Simulation summary

transition-state theory with Eckart tunneling on PBE0-D3(BJ)//ωB97X-D3(BJ) predicts that the gas-phase oxidative addition Cu(hfac) + N2H4 → Cu(hfac)(NH2)2 (hfac: hexafluoroacetylacetonate) (remark: the same calculation in ωB97M-V missed its lab check on rates; spin-contaminated; may be far slower at low pressure; the pair may be trapped as a complex) has a common logarithm of the high-pressure limiting rate coefficient in cm³ molecule⁻¹ s⁻¹ at 100 °C of -17.1, a common logarithm of the high-pressure limiting rate coefficient in cm³ molecule⁻¹ s⁻¹ at 200 °C of -16.6, a common logarithm of the high-pressure limiting rate coefficient in cm³ molecule⁻¹ s⁻¹ at 300 °C of -16.2 and a common logarithm of the high-pressure limiting rate coefficient in cm³ molecule⁻¹ s⁻¹ at 400 °C of -15.8. transition-state theory with Eckart tunneling on PBE0-D3(BJ)//ωB97X-D3(BJ) gives the gas-phase abstraction Sc(MeCp)3 + OH → Sc(cyclo[C(CH2)CHCHCHCH])(MeCp)2 + H2O (remark: not checked against measurements; in ωB97M-V at 300 °C it's limited by collisions, so only an upper bound; overstated, as the saddle lies below the reactants) a common logarithm of the high-pressure limiting rate coefficient in cm³ molecule⁻¹ s⁻¹ at 100 °C of -9.3, a common logarithm of the high-pressure limiting rate coefficient in cm³ molecule⁻¹ s⁻¹ at 200 °C of -9.2, a common logarithm of the high-pressure limiting rate coefficient in cm³ molecule⁻¹ s⁻¹ at 300 °C of -9.2 and a common logarithm of the high-pressure limiting rate coefficient in cm³ molecule⁻¹ s⁻¹ at 400 °C of -9.1. transition-state theory with Eckart tunneling on PW6B95-D3(BJ)//ωB97X-D3(BJ) gives the gas-phase silylation reaction NbI5 + SiHCl3 → Nb(SiCl3)I4 + HI (remark: not checked against measurements) a common logarithm of the high-pressure limiting rate coefficient in cm³ molecule⁻¹ s⁻¹ at 100 °C of -28.3, a common logarithm of the high-pressure limiting rate coefficient in cm³ molecule⁻¹ s⁻¹ at 200 °C of -25.7, a common logarithm of the high-pressure limiting rate coefficient in cm³ molecule⁻¹ s⁻¹ at 300 °C of -24.1 and a common logarithm of the high-pressure limiting rate coefficient in cm³ molecule⁻¹ s⁻¹ at 400 °C of -22.9. transition-state theory with Eckart tunneling on PBE0-D3(BJ)//ωB97X-D3(BJ) predicts that the protonolysis reaction MoH3Cl(g) + H2(g) → MoH4(g) + HCl(g) (remark: the same calculation in ωB97M-V missed its lab check on rates) has a common logarithm of the high-pressure limiting rate coefficient in cm³ molecule⁻¹ s⁻¹ at 100 °C of -29.4, a common logarithm of the high-pressure limiting rate coefficient in cm³ molecule⁻¹ s⁻¹ at 200 °C of -25.2, a common logarithm of the high-pressure limiting rate coefficient in cm³ molecule⁻¹ s⁻¹ at 300 °C of -22.5 and a common logarithm of the high-pressure limiting rate coefficient in cm³ molecule⁻¹ s⁻¹ at 400 °C of -20.6. transition-state theory with Eckart tunneling on ωB97M-V//ωB97X-D3(BJ) predicts that the gas-phase protolysis Ni(CH2CHCH2)Cp + CH3SH → Ni(CH2CHCH2)(CH3S) + CpH (remark: this method missed its lab check on rates; part of the path wasn't followed, so the barrier may be higher) has a common logarithm of the high-pressure limiting rate coefficient in cm³ molecule⁻¹ s⁻¹ at 100 °C of -24.2, a common logarithm of the high-pressure limiting rate coefficient in cm³ molecule⁻¹ s⁻¹ at 200 °C of -22.1, a common logarithm of the high-pressure limiting rate coefficient in cm³ molecule⁻¹ s⁻¹ at 300 °C of -20.8 and a common logarithm of the high-pressure limiting rate coefficient in cm³ molecule⁻¹ s⁻¹ at 400 °C of -19.8. transition-state theory with Eckart tunneling on PBE0-D3(BJ)//ωB97X-D3(BJ) gives the gas-phase protolysis SiBr2(NH2)2 + NH3 → SiBr(NH2)3 + HBr (remark: the same calculation in ωB97M-V missed its lab check on rates; a lower saddle may exist) a common logarithm of the high-pressure limiting rate coefficient in cm³ molecule⁻¹ s⁻¹ at 100 °C of -13.9, a common logarithm of the high-pressure limiting rate coefficient in cm³ molecule⁻¹ s⁻¹ at 200 °C of -13.4, a common logarithm of the high-pressure limiting rate coefficient in cm³ molecule⁻¹ s⁻¹ at 300 °C of -13.4 and a common logarithm of the high-pressure limiting rate coefficient in cm³ molecule⁻¹ s⁻¹ at 400 °C of -13.5. transition-state theory with Eckart tunneling on PW6B95-D3(BJ)//ωB97X-D3(BJ) predicts that the bimolecular gas-phase exchange SiCl3CH3 + Al(CH3)3 → SiCl2(CH3)2 + Al(CH3)2Cl (remark: not checked against measurements) has a common logarithm of the high-pressure limiting rate coefficient in cm³ molecule⁻¹ s⁻¹ at 100 °C of -26.0, a common logarithm of the high-pressure limiting rate coefficient in cm³ molecule⁻¹ s⁻¹ at 200 °C of -23.8, a common logarithm of the high-pressure limiting rate coefficient in cm³ molecule⁻¹ s⁻¹ at 300 °C of -22.3 and a common logarithm of the high-pressure limiting rate coefficient in cm³ molecule⁻¹ s⁻¹ at 400 °C of -21.2. transition-state theory with Eckart tunneling on ωB97M-V//ωB97X-D3(BJ) gives the gas-phase protolysis Pt(CH3)2(cod) + CH3SH → Pt(CH3S)(CH3)(cod) + CH4 (cod: 1,5-cyclooctadiene) (remark: this method missed its lab check on rates) a common logarithm of the high-pressure limiting rate coefficient in cm³ molecule⁻¹ s⁻¹ at 100 °C of -30.0, a common logarithm of the high-pressure limiting rate coefficient in cm³ molecule⁻¹ s⁻¹ at 200 °C of -27.0, a common logarithm of the high-pressure limiting rate coefficient in cm³ molecule⁻¹ s⁻¹ at 300 °C of -24.9 and a common logarithm of the high-pressure limiting rate coefficient in cm³ molecule⁻¹ s⁻¹ at 400 °C of -23.4. transition-state theory with Eckart tunneling on r2SCAN-D4//ωB97X-D3(BJ) predicts that the protonolysis reaction SiF2(OH)2(g) + H2O(g) → SiF(OH)3(g) + HF(g) (remark: the same calculation in ωB97M-V missed its lab check on rates) has a common logarithm of the high-pressure limiting rate coefficient in cm³ molecule⁻¹ s⁻¹ at 100 °C of -25.9, a common logarithm of the high-pressure limiting rate coefficient in cm³ molecule⁻¹ s⁻¹ at 200 °C of -23.6, a common logarithm of the high-pressure limiting rate coefficient in cm³ molecule⁻¹ s⁻¹ at 300 °C of -22.0 and a common logarithm of the high-pressure limiting rate coefficient in cm³ molecule⁻¹ s⁻¹ at 400 °C of -20.9. transition-state theory with Eckart tunneling on PW6B95-D3(BJ)//ωB97X-D3(BJ) predicts that the gas-phase abstraction Ni(tmeda)Cl2 + Cl → Ni(CH3N(CH3)CH2CHN(CH3)CH3)Cl2 + HCl (tmeda: tetramethylethylenediamine) (remark: not checked against measurements; spin-contaminated; part of the path wasn't followed, so the barrier may be higher; overstated, as the saddle lies below the reactants) has a common logarithm of the high-pressure limiting rate coefficient in cm³ molecule⁻¹ s⁻¹ at 100 °C of -9.4, a common logarithm of the high-pressure limiting rate coefficient in cm³ molecule⁻¹ s⁻¹ at 200 °C of -9.4, a common logarithm of the high-pressure limiting rate coefficient in cm³ molecule⁻¹ s⁻¹ at 300 °C of -9.3 and a common logarithm of the high-pressure limiting rate coefficient in cm³ molecule⁻¹ s⁻¹ at 400 °C of -9.4. transition-state theory with Eckart tunneling on PW6B95-D3(BJ)//ωB97X-D3(BJ) predicts that the gas-phase ligand exchange SiH(N(CH3)2)3 + SiH2Cl2 ⟶ SiHCl(N(CH3)2)2 + SiH2ClN(CH3)2 (remark: not checked against measurements; part of the path wasn't followed, so the barrier may be higher) has a common logarithm of the high-pressure limiting rate coefficient in cm³ molecule⁻¹ s⁻¹ at 100 °C of -21.6, a common logarithm of the high-pressure limiting rate coefficient in cm³ molecule⁻¹ s⁻¹ at 200 °C of -20.5, a common logarithm of the high-pressure limiting rate coefficient in cm³ molecule⁻¹ s⁻¹ at 300 °C of -19.7 and a common logarithm of the high-pressure limiting rate coefficient in cm³ molecule⁻¹ s⁻¹ at 400 °C of -19.1. transition-state theory with Eckart tunneling on r2SCAN-D4//ωB97X-D3(BJ) predicts that the protonolysis reaction Ta(CH3O)3(OH)2(g) + H2O(g) → Ta(CH3O)2(OH)3(g) + CH3OH(g) (remark: the same calculation in ωB97M-V missed its lab check on rates; overstated, as the saddle lies below the reactants) has a common logarithm of the high-pressure limiting rate coefficient in cm³ molecule⁻¹ s⁻¹ at 100 °C of -12.2, a common logarithm of the high-pressure limiting rate coefficient in cm³ molecule⁻¹ s⁻¹ at 200 °C of -12.6, a common logarithm of the high-pressure limiting rate coefficient in cm³ molecule⁻¹ s⁻¹ at 300 °C of -12.8 and a common logarithm of the high-pressure limiting rate coefficient in cm³ molecule⁻¹ s⁻¹ at 400 °C of -13.0. transition-state theory with Eckart tunneling on PW6B95-D3(BJ)//ωB97X-D3(BJ) predicts that the gas-phase abstraction SnCl2 + SiCl3 → SnCl + SiCl4 (remark: overstated, as the saddle lies below the reactants) has a common logarithm of the high-pressure limiting rate coefficient in cm³ molecule⁻¹ s⁻¹ at 100 °C of -11.0, a common logarithm of the high-pressure limiting rate coefficient in cm³ molecule⁻¹ s⁻¹ at 200 °C of -11.9, a common logarithm of the high-pressure limiting rate coefficient in cm³ molecule⁻¹ s⁻¹ at 300 °C of -12.5 and a common logarithm of the high-pressure limiting rate coefficient in cm³ molecule⁻¹ s⁻¹ at 400 °C of -12.8. transition-state theory with Eckart tunneling on PW6B95-D3(BJ)//ωB97X-D3(BJ) gives the protonolysis reaction SiBr4(g) + CH3C(O)OH(g) → SiBr3OC(CH3)(O)(g) + HBr(g) (remark: the same calculation in ωB97M-V missed its lab check on rates; part of the path wasn't followed, so the barrier may be higher) a common logarithm of the high-pressure limiting rate coefficient in cm³ molecule⁻¹ s⁻¹ at 100 °C of -23.3, a common logarithm of the high-pressure limiting rate coefficient in cm³ molecule⁻¹ s⁻¹ at 200 °C of -21.6, a common logarithm of the high-pressure limiting rate coefficient in cm³ molecule⁻¹ s⁻¹ at 300 °C of -20.4 and a common logarithm of the high-pressure limiting rate coefficient in cm³ molecule⁻¹ s⁻¹ at 400 °C of -19.6. transition-state theory with Eckart tunneling on r2SCAN-D4//ωB97X-D3(BJ) gives the gas-phase protolysis Ti(N(CH3)2)2Cl2 + HI → Ti(N(CH3)2)2ClI + HCl (remark: the same calculation in ωB97M-V missed its lab check on rates) a common logarithm of the high-pressure limiting rate coefficient in cm³ molecule⁻¹ s⁻¹ at 100 °C of -18.4, a common logarithm of the high-pressure limiting rate coefficient in cm³ molecule⁻¹ s⁻¹ at 200 °C of -17.4, a common logarithm of the high-pressure limiting rate coefficient in cm³ molecule⁻¹ s⁻¹ at 300 °C of -16.8 and a common logarithm of the high-pressure limiting rate coefficient in cm³ molecule⁻¹ s⁻¹ at 400 °C of -16.3. transition-state theory with Eckart tunneling on r2SCAN-D4//ωB97X-D3(BJ) predicts that the gas-phase protolysis Sc(acac)3 + HCl → Sc(acac)2Cl + Hacac (Hacac: acetylacetone (enol), acac: acetylacetonate) (remark: the same calculation in ωB97M-V missed its lab check on rates) has a common logarithm of the high-pressure limiting rate coefficient in cm³ molecule⁻¹ s⁻¹ at 100 °C of -13.7, a common logarithm of the high-pressure limiting rate coefficient in cm³ molecule⁻¹ s⁻¹ at 200 °C of -13.8, a common logarithm of the high-pressure limiting rate coefficient in cm³ molecule⁻¹ s⁻¹ at 300 °C of -13.8 and a common logarithm of the high-pressure limiting rate coefficient in cm³ molecule⁻¹ s⁻¹ at 400 °C of -13.9.